crystal; case; functional; remark; result
CH₃CH(CH₃)O* on Si/Ti-terminated Ti₅Si₃(0001); -; rev-vdW-DF2; the program warned about an electronic state; "d_min(O–Ti), adsorbate O to surface Ti 2.09 Å; internal C-C bond length of the adsorbate 1.52 Å; adsorbate C–O bond length 1.47 Å"
amorphous oxide of In and Ga in the atomic ratio 2:1; O atom (bonded to 3 In at 2.08 to 2.18 Å), no defects, quench #7; r²SCAN with semicore states; "such values missed their lab check; a learned potential made the glass"; oxygen-17 quadrupolar coupling C_Q 2.46 MHz
the gas-phase addition VOCl3 + CH3OH → V(CH3O)(OH)Cl3; -; ωB97X-D3(BJ); -; Hirshfeld charge on V in the product 0.46 e
2H-CdS (P6₃mc) doped with In at 6.25% of the Cd sites (1.2×10²¹ In per cm³); periodically repeated neutral impurity, at the pure host's r2SCAN+rVV10 lattice constants, SOC not included; HSE06 on r²SCAN geometries; "this method missed its lab check; the Fermi level is uncertain"; "E_F − E_V 3.228 eV; increase in the optical absorption threshold energy 1.155 eV"